Computed values

compound, case, theory, remark, shortest Nb-O bond distance (Nb coordination number 6) [Å], largest Nb–O interatomic distance for Nb with 6 neighbours [Å], shortest Nb-Br bond distance (Nb coordination number 6) [Å], largest Nb–Br interatomic distance for Nb with 6 neighbours [Å]
NbOI2-structured monolayer NbOBr2, "at +4% biaxial strain, relaxed from a polar start", r2SCAN+rVV10, not checked against measurements, 1.78, 2.25, 2.59, 2.71